DFT results

Q: What does HISS give for (V_O + H) near the interface of polar-oriented GaN with overlying SiO2 (depth 2.5 Å in a-SiO2 from interface 1 with the Ga face (0001) of GaN) (remark: one site in one model; not checked against measurements)?
A: The energy required to remove the H atom to a free neutral atom at fixed defect charge 0 is 1.83 eV.

Task: estimate the HISS result for a Ga dangling bond (backed by three N) with added H near the interface of Al2SiO5 on GaN(0001) (0.8 Å into the GaN from interface 1, the Ga face, (0001), of GaN against Al2SiO5) (remark: one site in one model; a lower structure may be missing; a form with H as a separate proton is probably lower; not checked against measurements).
Answer: energy required to remove the H atom to a free neutral atom at fixed defect charge 0 3.24 eV and Eb vs. free H atom (EF = EV of GaN, positive when bound) -0.16 eV

Q: What does r2SCAN give for a Si dangling bond (backed by two C and one O) with added H near the interface of SiO2 on 3C-SiC(001) (0.8 Å into the 3C-SiC from interface 2) (remark: one site in one model; a lower structure may be missing; the same calculation in HSE06 missed its lab check)?
A: The energy required to remove the H atom to a free neutral atom at fixed defect charge 0 is 3.39 eV, the binding energy (positive if bound) relative to a free H atom (Fermi level at the VBM of 3C-SiC) is 1.96 eV, the binding energy (positive if bound) relative to a free H atom (Fermi level at mid-gap of 3C-SiC) is 2.82 eV and the binding energy (positive if bound) relative to a free H atom (Fermi level at the CBM of 3C-SiC) is 3.39 eV.

Q: What does HSE06 give for the oxygen-vacancy–hydrogen complex near the interface of a-Al2O3-capped β-Ga2O3(-201) (depth in a-Al2O3 = 0.7 Å, relative to interface 2) (remark: one site in one model; not checked against measurements)?
A: The energy required to remove the H atom to a free neutral atom at fixed defect charge +1 is 3.40 eV and the binding energy (positive if bound) relative to a free H atom (Fermi level at the CBM of β-Ga2O3) is 2.90 eV.

Q: What does HSE06 give for an N vacancy with added H near the interface of Si3N4 on the polar faces of GaN (6.0 Å into the GaN from interface 2, the N face, (000-1), of GaN against Si3N4) (remark: one site in one model; not checked against measurements)?
A: The energy required to remove the H atom to a free neutral atom at fixed defect charge +1 is 1.16 eV, the energy required to remove the H atom to a free neutral atom at fixed defect charge 0 is 2.28 eV, the energy required to remove the H atom to a free neutral atom at fixed defect charge -1 is 1.77 eV and the energy released on binding a free H atom with the Fermi level at the bottom of the GaN conduction band is 2.26 eV.

Task: estimate the HSE06 result for a Si dangling bond (backed by two Si and one Ge, a centre of the Pb family) with added H near the interface of SiO2/Si0.5Ge0.5(001) strained to Si (in the Si0.5Ge0.5, 0.9 Å away from interface 1) (remark: one site in one model; a lower structure may be missing; this method missed its lab check).
Answer: energy required to remove the H atom to a free neutral atom at fixed defect charge 0 3.42 eV, Eb vs. free H atom (EF = EV of Si0.5Ge0.5, positive when bound) 3.42 eV, H removal energy referenced to the free atom at EF = (Ec + Ev)/2 of Si0.5Ge0.5 (positive if bound) 3.36 eV and energy released on binding a free H atom with the Fermi level at the bottom of the Si0.5Ge0.5 conduction band 2.99 eV

Q: What does HISS give for C substituting for O, with H added, near the a-HfO2/a-InGaZnO4 interface (depth in a-InGaZnO4 = 0.9 Å, relative to interface 1) (remark: one site in one model; includes a wider rearrangement of the stack; not checked against measurements)?
A: The energy required to remove the H atom to a free neutral atom at fixed defect charge +2 is 0.98 eV, the energy required to remove the H atom to a free neutral atom at fixed defect charge +1 is 2.33 eV, the energy required to remove the H atom to a free neutral atom at fixed defect charge 0 is 1.57 eV and the energy required to remove the H atom to a free neutral atom at fixed defect charge -1 is 4.32 eV.

Q: What does HISS give for an O vacancy with added H near the interface of amorphous HfO2 on amorphous SiO2 (1.5 Å into the amorphous SiO2 from interface 1) (remark: one site in one model; not checked against measurements)?
A: The energy required to remove the H atom to a free neutral atom at fixed defect charge +1 is 4.12 eV, the energy required to remove the H atom to a free neutral atom at fixed defect charge 0 is 2.25 eV and the energy required to remove the H atom to a free atom, with the Fermi level at midgap of amorphous HfO2 is 2.83 eV.